{"compound": "MoW₂ZrN₂", "space_group": "P4mm", "system": "(110) facet, 8.5-Å-thick slab", "method": "DFT (PBEsol)", "surface energy [J/m²]": 1.98}
{"compound": "NiMg₄O₅", "space_group": "C2/m", "system": "(100) facet, 4.3-Å-thick slab", "method": "rigid-ion Morse (force field)", "surface energy [J/m²]": 2.98}
{"compound": "WNbTa₂C₄", "space_group": "P4mm", "system": "(110) facet, 8.8-Å-thick slab", "method": "r2SCAN meta-GGA", "surface energy [J/m²]": 1.53}
{"compound": "Pd4Au3", "space_group": "Immm", "system": "(110) surface, 11.4 Å film", "method": "r2SCAN+D3(BJ)-ATM", "remark": "doubtful: it includes the strain energy of another functional's geometry", "surface energy [J/m²]": 1.54}
{"compound": "Ba₄As₂O", "space_group": "I4mm", "system": "(100) facet, 7.6-Å-thick slab", "method": "r2SCAN meta-GGA", "surface energy [J/m²]": 0.66}
{"compound": "Zn₃Ca₂", "space_group": "P4/mbm", "system": "(100) facet, 7.0-Å-thick slab", "method": "DFT (PBEsol)", "surface energy [J/m²]": 0.68}
{"compound": "HgK₄P₂", "space_group": "R3̄m", "system": "(112̄0) facet, 5.6-Å-thick slab", "method": "PET-OMat-S (machine-learned potential)", "surface energy [J/m²]": 0.21}
{"compound": "In₄BaSb₂", "space_group": "C2/m", "system": "(010) facet, 12.7-Å-thick slab", "method": "DFT (PBEsol)", "surface energy [J/m²]": 0.45}
{"compound": "Nb2Cu3Al", "space_group": "P63/mmc", "system": "(10-10) surface, 12.8 Å film", "method": "r2SCAN meta-GGA", "surface energy [J/m²]": 2.13}
{"compound": "RhTa₄", "space_group": "I4/m", "system": "(110) facet, 15.1-Å-thick slab", "method": "MS1", "remark": "doubtful: it includes the strain energy of another functional's geometry", "surface energy [J/m²]": 3.50}
{"compound": "GdP₅", "space_group": "P2₁/m", "system": "(001) facet, 5.2-Å-thick slab", "method": "CHGNet 0.3.0 (machine-learned potential)", "remark": "doubtful: the cells may differ in a second way, such as a distortion that only some of them made, so their differences needn't come from the stated change", "surface energy [J/m²]": 0.26}
{"compound": "CoLaO₃", "space_group": "Pnma", "system": "(100) facet, 8.0-Å-thick slab", "method": "DFT (PBEsol)", "remark": "doubtful", "surface energy [J/m²]": 1.21}
{"compound": "Ru₂Si", "space_group": "C2/m", "system": "(001) facet, 16.2-Å-thick slab", "method": "DFT (PBEsol)", "surface energy [J/m²]": 2.82}
{"compound": "Ga₂AgAu₄La", "space_group": "R3̄m", "system": "(112̄0) facet, 11.1-Å-thick slab", "method": "r2SCAN meta-GGA", "surface energy [J/m²]": 0.87}
{"compound": "ordered In₀.₅GaAl₀.₅O₃", "space_group": "R3̄", "system": "(112̄0) facet, 7.8-Å-thick slab", "method": "DFT (PBEsol)", "surface energy [J/m²]": 1.28}
{"compound": "TaPt8", "space_group": "I4/mmm", "system": "(001) surface, 5.9 Å film", "method": "HSE06 hybrid DFT", "remark": "doubtful: it includes the strain energy of another functional's geometry", "surface energy [J/m²]": 2.34}
{"compound": "Cu2ZnSiS3Se", "space_group": "Cm", "system": "(010) surface, 14.8 Å film", "method": "SCAN+rVV10", "remark": "doubtful: it includes the strain energy of another functional's geometry", "surface energy [J/m²]": 0.72}
{"compound": "ordered Sn₀.₄Ge₀.₆Se₀.₂Te₀.₈", "space_group": "R3m", "system": "(112̄0) facet, 4.3-Å-thick slab", "method": "HSE06 hybrid DFT", "surface energy [J/m²]": 0.16}
{"compound": "AlMn", "space_group": "Pmma", "system": "(100) facet, 8.5-Å-thick slab", "method": "PBEsol+SOC", "surface energy [J/m²]": 1.93}
{"compound": "Ti3Ru2Au", "space_group": "P4/mmm", "system": "(110) surface, 8.6 Å film", "method": "vdW-DF2", "remark": "doubtful: it includes the strain energy of another functional's geometry", "surface energy [J/m²]": 1.52}
{"compound": "AlCo₃Sc₂", "space_group": "P6₃/mmc", "system": "(101̄0) facet, 13.0-Å-thick slab", "method": "MACE-MPA-0 (machine-learned potential)", "surface energy [J/m²]": 1.90}
{"compound": "YPt2In", "space_group": "P21/m", "system": "(010) surface, 8.7 Å film", "method": "r2SCAN+SOC", "remark": "doubtful: it includes the strain energy of another functional's geometry", "surface energy [J/m²]": 1.42}
{"compound": "PbO₂", "space_group": "Pnma", "system": "(001) facet, 8.5-Å-thick slab", "method": "DFT (PBEsol)", "remark": "doubtful: the cells may differ in a second way, such as a distortion that only some of them made, so their differences needn't come from the stated change", "surface energy [J/m²]": 0.98}
{"compound": "Pt3B2", "space_group": "R-3c", "system": "(10-10) surface, 3.4 Å film", "method": "r2SCAN+SOC", "surface energy [J/m²]": 1.39}